Na3Y3PaS8 (space group R-3m) by r2SCAN → magnitude of the spin contribution to the protactinium magnetic moment in the presence of SOC 0.81 Bohr magnetons, net spin moment μS from a spin-orbit calculation 0.93 μB per formula unit
orthorhombic CsI2Br (space group Pnma, orthorhombic) by r2SCAN+rVV10 → minimum I–I interatomic distance 2.83 Å, shortest I–Br distance 2.87 Å, shortest Cs–Br distance 3.58 Å
monoclinic In2Ba5 (space group C2/c, monoclinic) by r2SCAN → shortest Ba–In distance 3.48 Å
Ba2La3S6 (space group C2/m) by r2SCAN+rVV10 → elastic stiffness constant C44 33.9 GPa, elastic stiffness constant C55 34.2 GPa, elastic stiffness constant C66 28.5 GPa, elastic stiffness constant C15 -12.6 GPa, elastic stiffness constant C25 13.3 GPa, elastic stiffness constant C35 0.3 GPa
tetragonal ZnTl2CsBr5 (space group I4/mcm, tetragonal) by r2SCAN+rVV10 shifted to the HSE06 gap → direct absorption onset at α = 1 μm⁻¹ 4.15 eV, calculated absorption onset relative to the band gap 0.16 eV, direct absorption onset at α = 10 μm⁻¹ 4.49 eV, direct contribution to the absorption coefficient at 589 nm 0.00 per μm, limiting efficiency of a 0.5-micrometre-thick solar cell based on the direct absorption spectrum 0.0 %
Ti2VC3 (space group Immm) by r2SCAN → mean Ti Bader volume 7.6 Å^3, mean V Bader volume 7.7 Å^3, mean C Bader volume 11.7 Å^3
Mg5RhPd4 (space group P4/mmm) by r2SCAN → elastic stiffness constant C11 134 GPa, elastic stiffness constant C12 110 GPa, elastic stiffness constant C13 79.3 GPa, elastic stiffness constant C33 179 GPa, elastic stiffness constant C44 62.5 GPa, elastic stiffness constant C66 70.2 GPa
hexagonal Ga5CoZr3 (space group P-62m, hexagonal) by r2SCAN → ħω_p 3.16 eV, root mean square (RMS) electron velocity on the Fermi surface 4.24 ×10⁵ m/s, bulk resistivity × electron mean free path 21.2 ×10⁻¹⁶ Ω m², ωp,min 2.92 eV, max. plasma freq. 3.60 eV, resistivity × MFP along the best axis 14.9 ×10⁻¹⁶ Ω m²
tetragonal CuCoZr4 (space group P4/mcc, tetragonal) by r2SCAN → electric field gradient Vzz at Zr 7.22 ×10²¹ V/m², Zr-site field-gradient asymmetry parameter 0.93, absolute value of the nuclear quadrupole coupling constant of zirconium 30.7 MHz, Zr NQR frequency ν_NQR (highest line) 8.22 MHz, electric field gradient Vzz at Co -2.51 ×10²¹ V/m², Co-site field-gradient asymmetry parameter 0.00
orthorhombic HgCl2·H2O (space group Cmc2_1, orthorhombic) by r2SCAN+rVV10 shifted to the HSE06 gap → index of refraction along a at a wavelength of 589 nm 1.93, refractive index at 589 nm for light polarized along b 1.75, refractive index n in the crystallographic c direction at λ = 589 nm 1.93
monoclinic PaLa2Rb2Se6 (space group C2/m, monoclinic) by r2SCAN+rVV10 shifted to the HSE06 gap → calculated absorption onset relative to the band gap 0.02 eV, direct absorption onset at α = 10 μm⁻¹ 4.35 eV, direct contribution to the absorption coefficient at 589 nm 0.00 per μm, limiting efficiency of a 0.5-micrometre-thick solar cell based on the direct absorption spectrum 12.8 %
tetragonal NpLuO4 (space group P4/mmm, tetragonal) by r2SCAN+U → volume 12.2 Å3/atom